Computed values

We ran PBEsol on r2SCAN geometries on Zn migration by the vacancy mechanism in Nb4N3 (I4/mmm) (on Nb's site, paired with a vacancy of Nb, rich limits set by the pure elements or spontaneous vacancies, ignoring other compounds) (remark: the same calculation in r2SCAN missed its lab check; diffusion in real samples may be far faster) and found that its Ea for diffusion, equilibrium cv, Nb-rich is 5.48 eV and its Ea for diffusion, equilibrium cv, N-rich is 3.44 eV.